With PBEsol, we obtain for Ba2GaTaO6 (Fm-3m, No. 225) a polycrystalline shear modulus in the Voigt-Reuss-Hill approximation of 90.41 GPa, a VRH Young's modulus of 230.3 GPa, a C11 of 257.1 GPa, a C12 of 125.5 GPa and a C44 of 111.8 GPa. Calculations on Ba2ScO3Cl (P4/nmm, No. 129) with MACE-MPA-0 (machine-learned potential) yield a polycrystalline shear modulus in the Voigt-Reuss-Hill approximation of 34.38 GPa, a VRH Young's modulus of 87.20 GPa, a C11 of 115.3 GPa, a C12 of 57.61 GPa, a C13 of 36.51 GPa and a C33 of 85.66 GPa. Calculations on Ti6W3NiPd2 (Immm, No. 71) with SevenNet-l3i5 (machine-learned potential) yield a polycrystalline shear modulus in the Voigt-Reuss-Hill approximation of 41.89 GPa, a VRH Young's modulus of 116.9 GPa, a maximum zone-centre vibrational frequency of the computational cell of 241.6 1/cm, an energy relative to the composition-weighted average of Ti2WNi and Ti2WPd in their Fm-3m forms of -3.249 meV per atom, a Poisson's ratio (Hill) of 0.395 and an isotropic aggregate V_P of 4.922 km s⁻¹. With PBEsol, we obtain for Ti3NbN2 (Imm2, No. 44) a polycrystalline shear modulus in the Voigt-Reuss-Hill approximation of 91.36 GPa, a VRH Young's modulus of 238.5 GPa, a Drude plasma energy ħω_p averaged over directions of 3.245 eV, a mean ρ_0 × λ over crystal directions of 15.19 10⁻¹⁶ Ω m², a Poisson's ratio (Hill) of 0.305 and an isotropic aggregate V_P of 7.493 km s⁻¹.